At the RPBE ΔSCF on r2SCAN+rVV10 geometries level, a surface Ti atom (bonded to 7 Si, and to F of the adsorbate; level with the adsorbate-free surface's top heavy atom; one of 2 alike) beside reacted octafluorocyclobutane (split into F (on Ti), C4F5 (on Ti) and 2 × F (on Si and Ti)) on bare C54-TiSi2(001) (coverage 0.64 per nm²) (remark: its lab check passed, but had no case like this; the thin slab distorts; the surface is metastable, as it has a lower form; its calibration, in a metal, may not carry over; other products may be lower) shows a core-level Ti 2p3/2 binding energy (from the Fermi level, calibrated to one measured line) of 454.04 eV.